First-principles data

* rhombohedral LiGaSe2 (lithium gallium selenide) (space group No. 160), (11-20) surface, 6.1 Å film: MS2 (remark: doubtful: it includes the strain energy of another functional's geometry) γ_surf 0.3 J/m^2
* trigonal SbAlSe3 (space group No. 156): PET-OMat-S+D3(BJ) (machine-learned potential) formation enthalpy -0.5 eV atom⁻¹
* CoCl2 (cobalt chloride), sheet: DFT (r2SCAN) maximum site-projected spin moment 2.606 μB
* monoclinic Nb4CN(010) surface (space group No. 11), 6.2 Å film: PET-OMAD-S (machine-learned potential) γ_surf 2.9 J/m^2
* GeSiO4 (space group Cmmm), (010) surface, 12.3 Å film: SevenNet-0 (machine-learned potential) γ_surf 0.9 J/m^2
* trigonal In3GaAl2N6 (space group No. 156), neutral aluminum-on-indium antisite defect (site 3 of 3), 36-atom cell, from the pure elements: SevenNet-0 (machine-learned potential) E_form -3.2 eV
* L12 MgAg3(111) surface, 9.4 Å film: r²SCAN+D4 (remark: doubtful: it includes the strain energy of another functional's geometry) γ_surf 1.1 J/m^2
* monoclinic Ga5N2PSbAs (space group No. 8): optB88-vdW enthalpy of mixing ΔH_mix from the Cm end members Ga5N2PAs2 and Ga5N2PSb2 -2.478 meV per atom